With HSE06 ΔSCF on r²SCAN geometries, we obtain for an In atom (with a share of the trapped electrons; neighbours O at 2.12, 2.23, 2.25, 2.29 and 2.40 Å; nearest metal Ga at 2.90 Å; 2.04 Å from the defect) at an O vacancy (charge 0; the missing O was bonded to 2 In, 1 Ga and 1 Zn; nearest metals Ga at 1.4 Å, In at 2.0 Å, Zn at 2.5 Å, In at 2.7 Å and Zn at 3.2 Å) in amorphous InGaZnO4 (remark: not checked against measurements; a learned potential made the glass) a core-level In 3d binding-energy shift (relative to its element's mean in the defect-free film) of -0.49 eV.
With HSE06 ΔSCF on r²SCAN geometries, we obtain for an In atom (with a share of the trapped electrons; neighbours O at 2.12, 2.14, 2.15, 2.21 and 2.25 Å; nearest metal Zn at 3.18 Å; 2.26 Å from the defect) at an O vacancy (charge 0; the missing O was bonded to 4 In; nearest metals In at 1.7 Å, In at 2.3 Å, In at 2.6 Å, In at 2.7 Å and Ga at 3.4 Å) in a-In–Ga–Zn–O with cation ratio In:Ga:Zn = 10:1:1 (remark: not checked against measurements; a learned potential made the glass; it may ionize in a larger cell) a core-level In 3d binding-energy shift (relative to its element's mean in the defect-free film) of -0.46 eV.
Calculations on an In atom (with a share of the trapped electrons; neighbours O at 2.15, 2.17, 2.24, 2.24 and 2.62 Å; nearest metal In at 2.76 Å; 2.96 Å from the defect) at interstitial H (charge -1; as a hydroxyl; nearest metals In at 2.5 Å, In at 2.6 Å, In at 2.6 Å, In at 2.7 Å and In at 3.0 Å) in amorphous In-Zn mixed oxide with a molar In-to-Zn ratio of 5:1 with HSE06 ΔSCF on r²SCAN geometries (remark: not checked against measurements; a learned potential made the glass; it may ionize in a larger cell; metals trap two of the electrons, and in HSE06 such forms are almost never as stable as charge +1; includes a lasting rearrangement of the glass; without the cell's charged background, about 0.2 eV higher per unit of positive charge) yield a core-level In 3d binding-energy shift (relative to its element's mean in the defect-free film) of -0.32 eV.
Calculations on an In atom (with a share of the trapped electrons; neighbours O at 2.07, 2.11 and 2.16 Å; nearest metal In at 2.80 Å; 1.76 Å from the defect) at an O vacancy (charge 0; the missing O was bonded to 4 In; nearest metals In at 1.8 Å, In at 2.0 Å, In at 2.6 Å, In at 3.0 Å and In at 3.7 Å) in In2O3 (amorphous) with HSE06 ΔSCF on r²SCAN geometries (remark: not checked against measurements; a learned potential made the glass; it may ionize in a larger cell) yield a core-level In 3d binding-energy shift (relative to its element's mean in the defect-free film) of -0.34 eV.
With HSE06 ΔSCF on r²SCAN geometries, we obtain for an In atom (with a share of the trapped electrons; neighbours O at 2.15, 2.20 and 2.36 Å; nearest metal Ga at 2.71 Å; 1.49 Å from the defect) at an O vacancy (charge 0; the missing O was bonded to 1 In and 2 Ga; nearest metals In at 1.5 Å, Ga at 1.7 Å, Ga at 2.8 Å, Zn at 3.2 Å and Zn at 3.3 Å) in amorphous In-Ga-Zn oxide (In:Ga:Zn = 2:1:1) (remark: not checked against measurements; a learned potential made the glass) a core-level In 3d binding-energy shift (relative to its element's mean in the defect-free film) of -0.17 eV.
Calculations on an In atom (neighbours O at 2.07, 2.11, 2.12 and 2.13 Å; H at 1.89 Å; nearest metal In at 3.25 Å; 1.89 Å from the defect) at an O vacancy holding one H (charge +1; as H on metal; the missing O was bonded to 3 In and 1 Zn; nearest metals In at 2.1 Å, In at 2.3 Å, Zn at 2.4 Å, In at 2.7 Å and Zn at 3.1 Å) in a-In–Ga–Zn–O with cation ratio In:Ga:Zn = 4:2:3 with LAK ΔSCF on r²SCAN geometries (remark: not checked against measurements; a learned potential made the glass; without the cell's charged background, about 0.2 eV higher per unit of positive charge) yield a core-level In 3d binding-energy shift (relative to its element's mean in the defect-free film) of -0.12 eV.
Calculations on an In atom (neighbours O at 2.01, 2.03, 2.12, 2.17 and 2.57 Å; nearest metal Ga at 3.05 Å; 2.51 Å from the defect) at an O vacancy (charge +2; the missing O was bonded to 2 In and 1 Ga; nearest metals Ga at 2.2 Å, In at 2.5 Å, In at 2.6 Å, Ga at 3.1 Å and In at 3.4 Å) in a-In–Ga–Zn–O with cation ratio In:Ga:Zn = 1:4:1 with HSE06 ΔSCF on r²SCAN geometries (remark: not checked against measurements; a learned potential made the glass; without the cell's charged background, about 0.2 eV higher per unit of positive charge) yield a core-level In 3d binding-energy shift (relative to its element's mean in the defect-free film) of 0.33 eV.
With PBEsol ΔSCF on HSE06 geometries, we obtain for an In atom (bonded to 5 O at 2.05 to 2.18 Å; 2.5 Å from the defect's centre; 5.0 Å into the amorphous In3GaZn2O8 from the interface) at an O vacancy with added F (charge +1; 2.6 Å into the amorphous In3GaZn2O8 from the interface) in a stack of amorphous Al2O3 on an amorphous In3GaZn2O8 substrate (remark: atoms' shifts narrowly missed their lab check; one small model of the interface) a core-level In 3d binding-energy shift (relative to the same atom without the defect) of 0.39 eV, an initial-state part of the In 3d shift (relative to the same atom without the defect) of 0.36 eV and a final-state (screening) part of the In 3d shift (relative to the same atom without the defect) of 0.03 eV.